Crystal & System & Method & Remark & min. d(Zr–F), adsorbate Zr to surface F [Å] & min. d(N–Hf), adsorbate N to surface Hf [Å] & Largest change in Zr-N bond length on adsorption [Å] & Largest change in Zr-C bond length on adsorption [Å] & Largest change in C-N bond length on adsorption [Å] \\
\hline
ZrCp(NMe2)3 adsorbed on fluorinated monoclinic HfO2(-111), with 18.3 F per nm² & intact molecule, surface coverage 0.76 nm^-2 & r²SCAN+rVV10 & partly dissociated, with a bond stretched by over 18%; the surface is metastable, as it has a lower form; a bond of the surface opens & 2.63 & 2.15 & 0.398 & -0.073 & 0.045 \\